Computed values

Q: What does MACE-MPA-0+D3(BJ) (machine-learned potential) give for HfZr3P4I4 (P3m1)?
A: The Voigt–Reuss–Hill shear modulus is 15.39 GPa, the modulus of elasticity (Hill average) is 38.45 GPa, the elastic stiffness coefficient c11 is 99.39 GPa, the elastic stiffness coefficient c12 is 27.71 GPa, the elastic stiffness coefficient c13 is 5.76 GPa and the elastic stiffness coefficient c33 is 21.23 GPa.

Task: estimate the GFN1-xTB (tight binding) result for Al4AsP3 (P-43m).
Answer: Voigt–Reuss–Hill shear modulus 35.77 GPa, modulus of elasticity (Hill average) 91.63 GPa, frequency of the highest optical mode at Γ in the computed cell 379.9 cm-1, enthalpy of mixing ΔH_mix from the F-43m end members AlP and AlAs -21.68 meV/atom, Poisson's ratio (Hill) 0.281 and empirically estimated Vickers hardness 5.401 GPa

Task: estimate the MACE-MPA-0 (machine-learned potential) result for SnCSi6 (Pm).
Answer: Voigt–Reuss–Hill shear modulus 40.70 GPa, modulus of elasticity (Hill average) 103.4 GPa, frequency of the highest optical mode at Γ in the computed cell 584.7 cm-1, Poisson's ratio (Hill) 0.271, empirically estimated Vickers hardness 6.146 GPa and polycrystalline longitudinal sound velocity 6.360 km s⁻¹

Q: What does DFT-PBE give for Ba2SrPbO (P4/mmm) (remark: doubtful)?
A: The Voigt–Reuss–Hill shear modulus is 25.99 GPa, the modulus of elasticity (Hill average) is 63.08 GPa, the Poisson's ratio (Hill) is 0.213, the polycrystalline longitudinal sound velocity is 3.416 km s⁻¹, the transverse elastic wave velocity in the polycrystal is 2.062 km s⁻¹ and the elastic Debye temperature θD is 214.2 K.

Task: estimate the PET-OMat-S (machine-learned potential) result for LuNiZnIn (F-43m).
Answer: Voigt–Reuss–Hill shear modulus 33.40 GPa, modulus of elasticity (Hill average) 89.16 GPa, elastic stiffness coefficient c11 112.8 GPa, elastic stiffness coefficient c12 78.53 GPa, elastic stiffness coefficient c44 52.07 GPa and Poisson's ratio (Hill) 0.335

Q: What does PET-MAD-S 1.6 (machine-learned potential) give for In4Se3S (Pm-3m)?
A: The Voigt–Reuss–Hill shear modulus is 22.54 GPa, the modulus of elasticity (Hill average) is 59.36 GPa, the frequency of the highest optical mode at Γ in the computed cell is 148.5 cm-1, the enthalpy of mixing ΔH_mix from the Fm-3m end members InSe and InS is 7.740 meV/atom, the Poisson's ratio (Hill) is 0.317 and the polycrystalline longitudinal sound velocity is 3.698 km s⁻¹.

Q: What does DFT-PBE give for SiGeC2 (P-4m2)?
A: The Voigt–Reuss–Hill shear modulus is 163.3 GPa, the modulus of elasticity (Hill average) is 383.3 GPa, the enthalpy of mixing ΔH_mix from the F-43m end members SiC and GeC is 8.411 meV/atom, the Poisson's ratio (Hill) is 0.174, the polycrystalline longitudinal sound velocity is 9.537 km s⁻¹ and the transverse elastic wave velocity in the polycrystal is 5.993 km s⁻¹.

Q: What does r²SCAN+rVV10 give for PbSb2O6-type SrSb2O6 (P-31m)?
A: The Voigt–Reuss–Hill shear modulus is 51.55 GPa, the modulus of elasticity (Hill average) is 133.1 GPa, the elastic stiffness coefficient c11 is 245.7 GPa, the elastic stiffness coefficient c12 is 115.5 GPa, the elastic stiffness coefficient c13 is 57.84 GPa and the elastic stiffness coefficient c33 is 108.5 GPa.

Q: What does SevenNet-0 (machine-learned potential) give for Ca6SnGeO2 (Fm-3m)?
A: The Voigt–Reuss–Hill shear modulus is 32.21 GPa, the modulus of elasticity (Hill average) is 80.88 GPa, the frequency of the highest optical mode at Γ in the computed cell is 330.5 cm-1, the enthalpy of mixing ΔH_mix from the Pm-3m end members Ca3SnO and Ca3GeO is -0.956 meV/atom, the Poisson's ratio (Hill) is 0.256 and the polycrystalline longitudinal sound velocity is 5.294 km s⁻¹.

Task: estimate the PET-OMat-S (machine-learned potential) result for Pt8Si3Ge (I4/mmm).
Answer: Voigt–Reuss–Hill shear modulus 58.32 GPa, modulus of elasticity (Hill average) 159.1 GPa, elastic stiffness coefficient c11 351.3 GPa, elastic stiffness coefficient c12 106.3 GPa, elastic stiffness coefficient c13 157.2 GPa and elastic stiffness coefficient c33 231.1 GPa

Task: estimate the GFN1-xTB (tight binding) result for Ga4As3P (P-43m).
Answer: Voigt–Reuss–Hill shear modulus 28.94 GPa, modulus of elasticity (Hill average) 74.85 GPa, enthalpy of mixing ΔH_mix from the F-43m end members GaAs and GaP -14.60 meV/atom, Poisson's ratio (Hill) 0.293, empirically estimated Vickers hardness 4.369 GPa and polycrystalline longitudinal sound velocity 4.591 km s⁻¹

Q: What does WC give for Ba2BiSbO4Cl2 (Amm2)?
A: The Voigt–Reuss–Hill shear modulus is 21.99 GPa, the modulus of elasticity (Hill average) is 57.08 GPa, the frequency of the highest optical mode at Γ in the computed cell is 557.9 cm-1, the Poisson's ratio (Hill) is 0.298, the polycrystalline longitudinal sound velocity is 3.620 km s⁻¹ and the transverse elastic wave velocity in the polycrystal is 1.943 km s⁻¹.

Q: What does DFT-PBEsol give for Zn3CdO4 (P-43m)?
A: The Voigt–Reuss–Hill shear modulus is 31.37 GPa, the modulus of elasticity (Hill average) is 87.30 GPa, the frequency of the highest optical mode at Γ in the computed cell is 510.5 cm-1, the enthalpy of mixing ΔH_mix from the F-43m end members ZnO and CdO is 21.46 meV/atom, the Poisson's ratio (Hill) is 0.391 and the polycrystalline longitudinal sound velocity is 5.402 km s⁻¹.

Task: estimate the MACE-MPA-0 (machine-learned potential) result for In2AsP (P-4m2).
Answer: Voigt–Reuss–Hill shear modulus 24.39 GPa, modulus of elasticity (Hill average) 64.56 GPa, enthalpy of mixing ΔH_mix from the F-43m end members InAs and InP 0.136 meV/atom, Poisson's ratio (Hill) 0.323, polycrystalline longitudinal sound velocity 4.341 km s⁻¹ and transverse elastic wave velocity in the polycrystal 2.218 km s⁻¹

Task: estimate the DFT-PBE result for Al2CS (R3m).
Answer: Voigt–Reuss–Hill shear modulus 58.26 GPa, modulus of elasticity (Hill average) 143.1 GPa, elastic stiffness coefficient c11 218.3 GPa and elastic stiffness coefficient c12 60.77 GPa

Q: What does DFT-PBE give for In4PAs3 (Pmm2) (remark: doubtful)?
A: The Voigt–Reuss–Hill shear modulus is 22.62 GPa, the modulus of elasticity (Hill average) is 59.12 GPa, the Poisson's ratio (Hill) is 0.307, the empirically estimated Vickers hardness is 3.416 GPa, the polycrystalline longitudinal sound velocity is 3.969 km s⁻¹ and the transverse elastic wave velocity in the polycrystal is 2.096 km s⁻¹.